(20-1) monoclinic Dy2O3 surface by r2SCAN meta-GGA (remark: 4f levels left out) -> ionisation energy 6.5 eV